Simulation summary

At the DFT (LDA) level, TaTiRh2 (space group No. 123) shows a density of states within about 0.2 eV of the Fermi energy of 1.072 states/eV per atom and an average Fermi velocity of 4.311 10⁵ m/s.

According to DFT-PBEsol, VRu2Zn (space group No. 225) has a density of states within about 0.2 eV of the Fermi energy of 0.921 states/eV per atom, an average Fermi velocity of 3.212 10⁵ m/s, a VRH shear modulus G of 88.64 GPa, a Hill Young's modulus E_H of 238.2 GPa, an elastic stiffness coefficient c11 of 325.1 GPa and an elastic stiffness coefficient c12 of 218.3 GPa.

At the DFT-HSE06 level, PuAl3 (space group Pm-3m) (remark: not the ground state) shows a density of states within about 0.2 eV of the Fermi energy of 0.931 states/eV per atom, a spin polarisation in the vicinity of the Fermi level of 59.87 % and a maximum local spin moment of 4.838 μ_B.

At the r²SCAN+rVV10 level, Ir8Ni (space group No. 139) shows a density of states within about 0.2 eV of the Fermi energy of 1.042 states/eV per atom.

At the DFT-r2SCAN level, Ta5W3 (space group No. 155) (uniaxial strain ε = +1% along [0001]) shows a density of states within about 0.2 eV of the Fermi energy of 1.016 states/eV per atom.

At the r²SCAN+SOC level, AlB2-type VB2 (space group P6/mmm) shows a density of states within about 0.2 eV of the Fermi energy of 0.379 states/eV per atom.

At the PBEsol+D3(BJ) level, SrAg2SnSe4 (space group No. 121) shows a density of states within about 0.2 eV of the Fermi energy of 0.042 states/eV per atom.

At the BEEF-vdW level, TaMo2Se2Te4 (space group No. 156) shows a density of states within about 0.2 eV of the Fermi energy of 0.489 states/eV per atom.

According to r²SCAN+SOC, Zr4HfSiN2 (space group No. 187) (under biaxial strain of -1.2% in the (0001) plane) has a density of states within about 0.2 eV of the Fermi energy of 0.547 states/eV per atom, a strain-induced change in total energy of 4.597 meV per atom and an average in-plane stress (σ_xx + σ_yy)/2 (tensile > 0) of -3.724 GPa.

According to rev-vdW-DF2, W6SeS3 (space group No. 38) has a density of states within about 0.2 eV of the Fermi energy of 0.712 states/eV per atom.

According to r²SCAN+SOC, MgScIr4 (space group No. 216) (uniaxial strain ε = +1% along [111]) has a density of states within about 0.2 eV of the Fermi energy of 0.877 states/eV per atom.

According to PBEsol+SOC, Cr3Sn (space group Pm-3n) has a density of states within about 0.2 eV of the Fermi energy of 0.982 states/eV per atom.